With DFT-PBEsol, we obtain for Ba1 Fe2 La1 O5 in P4/mmm, #123 (collinear AFM, moments changing sign from one (001) plane to the next) a mean atomic volume of 12.8 Å^3/atom.

With DFT-r2SCAN, we obtain for C1 Hf3 N3 Nb1 in Amm2, #38 a mean atomic volume of 11.6 Å^3/atom.

Calculations on C1 Si4 Sn1 in Imm2, #44 (-3.6% biaxial strain parallel to (001)) with DFT (LDA) yield a mean atomic volume of 17.0 Å^3/atom.

Calculations on Ca1 Mg1 O10 Ti4 in Amm2, #38 (+1% [001] uniaxial strain) with PET-OMat-S+D3(BJ) (machine-learned potential) yield a mean atomic volume of 14.0 Å^3/atom.